First-principles data

At the r2SCAN level, an In atom (bonded to 6 O at 2.09 to 2.29 Å) in amorphous InGaZnO4 (pristine, quenched model 2) (remark: such values missed their lab check, which had only other elements; a learned potential made the glass) shows a ¹¹⁵In C_Q of 185 MHz and a quadrupolar asymmetry parameter η_Q of 0.18. At the rev-vdW-DF2 level, the band of the O-H stretch of weakly hydrogen-bonded OH bonded to Si (the higher in wavenumber of 2 such; one mode per cell) at the reacting site after the step Hf-O-H* + HfCl4 → Hf-O-HfCl3* + HCl (earlier: HfCl4 binds at O-H and loses Cl as HCl, then H2O replaces the grafted group's Cl with OH, releasing HCl (three times)) on α-cristobalite SiO2(101) slab bearing 4.9 single silanols (≡Si-OH) per square nanometer of surface (cell area 1.6 nm²) (remark: not checked against measurements; the product may have lower forms) shows an I_IR per cell (E ⊥ surface) of 170 km/mol.